When monoclinic CuAl3 (P21/m) is calculated with PET-MAD-S 1.6 (machine-learned potential), the E_f is -0.07 eV/atom. When Ba2FeLi (R3m) is calculated with AM05 (remark: not the ground state; doubtful: it includes the strain energy of another functional's geometry), the E_f is 0.55 eV/atom. We ran r²SCAN+SOC on tetragonal Cs2YbCl4 (I4/mmm) (remark: doubtful: it includes the strain energy of another functional's geometry) and found that its E_f is -2.46 eV/atom. When monoclinic ordered HfS1.5Se0.5 (Pm) is calculated with RPA@r²SCAN, the E_f is -1.74 eV/atom. When Ga2Al2P3Bi (P3m1) is calculated with PET-OMAD-S (machine-learned potential), the E_f is -0.29 eV/atom. We ran PET-OMAD-S (machine-learned potential) on rhombohedral Ba2CuSi (R3m) and found that its E_f is -0.29 eV/atom. We ran DFT (PBEsol) on orthorhombic Mg2Rh3In (Cmmm) and found that its E_f is -0.46 eV/atom. We ran SCAN+rVV10 on trigonal VTiS3Se (P3m1) and found that its E_f is -1.25 eV/atom. We ran hybrid DFT (HSE06) on monoclinic WTiN (C2/m) (remark: doubtful: it includes the strain energy of another functional's geometry) and found that its E_f is -0.72 eV/atom. We ran r²SCAN-L on hexagonal KGeSb (P63mc) and found that its E_f is -0.34 eV/atom. When monoclinic ordered CdS0.25Se0.25Te0.5 (Cm) is calculated with SevenNet-0 (machine-learned potential), the E_f is -0.54 eV/atom. When tetragonal Pd5SnAs (P4/mmm) is calculated with MS-PBEl, the E_f is -0.54 eV/atom.